Simulation summary

At the HSE06 level, a neutral Al-on-As antisite (site 1 of 4) in InAl5P2As4 in P1 (24-atom cell) (remark: doubtful: the moment doesn't fit the electron count, so bands are partly filled on this k-mesh) shows a computed width of the largest electronic gap close to EF of 0.519 eV, a computed gap between the highest occupied and lowest unoccupied levels of 0.000 eV, a total magnetization of the cell of 1.25 μ_B and a largest local magnetic moment (spin contribution) of 0.231 μ_B.

According to AM05, Sc2PdAg (110) in #225 (9.4-Å-thick slab) has a vacuum work function of 2.94 eV.

At the PET-MAD-S 1.6+D3(BJ) (machine-learned potential) level, Rb3AuI2 (100) in #139 (5.1-Å-thick slab) shows a γ_surf of 0.25 J/m2.

According to GGA-PBEsol, Y2PtTe (11-20) in #160 (12.4-Å-thick slab) has a γ_surf of 1.10 J/m2.

According to LDA, the (010) surface of orthorhombic MnNiGe in Pnma (7.3 Å film) has a vacuum work function of 4.37 eV.

At the r²SCAN level, nickel substituting for copper (NiCu) in WPt6Cu in #123 (1 of 4 replaced) shows a unit cell dimension a of 3.929 Å, a unit-cell parameter c of 7.693 Å, a mean dopant-site bond length (CN = 12) of 2.761 Å and a ΔV_atom/V_atom of 0.034 %.

According to LDA, ordered Sr0.8Ca0.2O (001) in #87 (5.1-Å-thick slab) has an electron affinity χ of 1.52 eV.

According to r2SCAN+D3(BJ), rhodium substituting for niobium (RhNb) in KNbO3 (potassium metaniobate) in #6 (1 of 6 replaced) has a total magnetization of the cell of 2 μ_B and a largest local magnetic moment (spin contribution) of 0.865 μ_B.

At the r²SCAN level, barium substituting for strontium (BaSr) in SrSnS2 in #8 (x_Ba = 12.5%) shows a unit cell dimension a of 6.036 Å, a lattice constant b of 5.976 Å, a unit-cell parameter c of 6.040 Å, a mean dopant-site bond length (CN = 6) of 3.118 Å and a ΔV_atom/V_atom of 1.132 %.

According to LDA, C14 Laves phase ScTc2 (10-10) (9.0-Å-thick slab) (remark: doubtful: it includes the strain energy of another functional's geometry) has a γ_surf of 2.60 J/m2.

At the PET-MAD-S 1.6 (machine-learned potential) level, Tl4In3GaC6 in Pm shows an enthalpy of formation of 1.18 eV atom⁻¹.

According to PET-OMat-S (machine-learned potential), Sc5ZrP6 in C2/m has an enthalpy of formation of -1.51 eV atom⁻¹.

According to rev-vdW-DF2, HfZr2TaN4 in #156 has an average DOS within approximately ±0.4 eV of the Fermi level of 0.337 states/eV per atom.

At the HSE06 level, Ni substituting for Fe in Sc2FeCo3 in R-3m (1 in 4) (remark: doubtful: it includes the strain energy of another functional's geometry) shows a substitution energy of -0.15 eV.

According to PET-OMat-S (machine-learned potential), nitrogen substituting for sulfur (NS) in Ba3SSe2 in #164 (1 of 4 replaced) has a substitution energy of 4.81 eV.

At the r²SCAN level, the (11-20) surface of BaPtZn in P-6m2 (8.8 Å film) (remark: doubtful) shows an average DOS within approximately ±0.2 eV of the Fermi level of 0.406 states/eV per atom.

According to SevenNet-0 (machine-learned potential), a neutral missing rhodium atom (VRh) (site 1 of 4) in SrLa3Rh8 in #160 (36-atom simulation cell, with respect to the elemental phases) has a ΔEf of 1.62 eV.

At the GGA-PBEsol level, Sn substituting for S in Ag4TeO4S in P213 (1 in 4) shows a substitution energy of 3.61 eV.

At the TM level, MoMnIrSi (110) in #216 (6.3-Å-thick slab) (remark: doubtful) shows an average DOS within approximately ±0.2 eV of the Fermi level of 0.804 states/eV per atom, a spin polarization near EF of 15.84 % and a largest local magnetic moment (spin contribution) of 3.350 μ_B.

According to PET-MAD-S 1.6 (machine-learned potential), selenium substituting for bromine (SeBr) in Cs2TaBrI5 in #107 (1 of 4 replaced) has a substitution energy of 0.11 eV.

At the PET-OMat-S (machine-learned potential) level, germanium substituting for gallium (GeGa) (next to 1 In, 2 S and 1 Se) in a sheet of In3Ga3SSe5 (1 of 9 replaced) shows a substitution energy of 1.14 eV.

According to WC, MnFeAl2 (110) in #225 (6.1-Å-thick slab) (remark: doubtful: it includes the strain energy of another functional's geometry) has a γ_surf of 2.08 J/m2.

According to GGA-PBEsol, a neutral missing calcium atom (VCa) (12-fold site) in Ca3Pt2Rh2Ge4 in #71 (simulation box of 33 atoms) has an average DOS within approximately ±0.4 eV of the Fermi level of 0.407 states/eV per atom.

At the HSE06+D3(BJ) level, ordered SnSe1.5Te0.5 in #31 shows an enthalpy of formation of -0.35 eV atom⁻¹.